Calculated properties

1. SnSi10N12 in I-43m: DFT (r2SCAN) density 3.42 g/cm³, cohesive energy 5.76 eV/atom
2. rhombohedral Ga3Mg4B6 in R-3m, no. 166: DFT (r2SCAN) density 3.92 g/cm³, cohesive energy 4.16 eV/atom, states at Fermi level 0.265 per eV per atom
3. cubic Ni2MgGe in Fm-3m, no. 225: DFT (r2SCAN) density 7.14 g/cm³, energy above competing phases 115 meV/atom, cohesive energy 3.97 eV/atom, states at Fermi level 0.51 per eV per atom
4. rhombohedral Mo5V2S13 in R3, no. 146: DFT-LDA density 5.08 g/cm³
5. ThCoP in I41md: DFT (r2SCAN) density 9.89 g/cm³, energy above competing phases 49 meV/atom, cohesive energy 5.80 eV/atom, states at Fermi level 0.59 per eV per atom
6. Er3Pt2 in R-3: DFT (r2SCAN) density 12.72 g/cm³, energy above competing phases 12 meV/atom, states at Fermi level 0.99 per eV per atom
7. orthorhombic ZnK2O2 in Ibam, no. 72: DFT (r2SCAN) density 3.49 g/cm³, energy above competing phases -18 meV/atom, cohesive energy 3.25 eV/atom; vs observed: density 3.45 g/cm³ (single crystal, X-ray density)
8. orthorhombic PdK2P2 in Cmcm, no. 63: r2SCAN+rVV10 density 3.19 g/cm³, energy above competing phases -64 meV/atom, cohesive energy 3.30 eV/atom; vs observed: density 3.142 g/cm³ (K2PdAs2 type, X-ray)
9. orthorhombic calcium magnesium silicide (CaMgSi) in Pnma, no. 62: DFT (r2SCAN) density 2.25 g/cm³, energy above competing phases -80 meV/atom, cohesive energy 3.33 eV/atom
10. orthorhombic InSrS2F in Pmmn, no. 59: r2SCAN+rVV10 density 4.36 g/cm³, cohesive energy 4.42 eV/atom
11. Ag3NbS4 in P-43m: r2SCAN+rVV10 density 4.21 g/cm³, energy above competing phases 41 meV/atom, cohesive energy 4.08 eV/atom
12. hexagonal thallium(III) chloride (TlCl3) in P-62c, no. 190: r2SCAN+rVV10 density 4.77 g/cm³, energy above competing phases 45 meV/atom, cohesive energy 2.47 eV/atom; vs observed: TlCl3 (C2/m): cohesive energy 209 kcal/mol (298 K); TlCl3 (monoclinic, C2/m): density 4.7 g/cm³